Simulation summary

At the GGA-PBEsol level, the band of the antisymmetric Hf-O stretch of O bonded to two Hf (mixed with the motion of the slab's own bonds; one mode per cell) at the reacting site after the step Hf-O-H* + HfCl4 → Hf-O-HfCl3* + HCl (earlier: HfCl4 binds at O-H and loses Cl as HCl, then H2O replaces the grafted group's Cl with OH, releasing HCl (three times)) on (101) surface of α-cristobalite SiO<sub>2</sub> with 4.9 Q³ silanols/nm² (supercell cross-section 1.6 nm²) (remark: the product may have lower forms) shows a mean length of the stretching bonds of 1.953 Å.
According to rev-vdW-DF2, the band of the antisymmetric Si-H stretch of SiH2 bonded to C and Ge (one mode per cell) at the reacting site after the step SiH3CH3(g) → SiH2CH3* + H* (at neighbouring atoms of two dimers in one row (bare Si and bare Ge)) on bare Si(001)-2×1 (supercell cross-section 2.4 nm²) (remark: the product may have lower forms) has a mean length of the stretching bonds of 1.496 Å.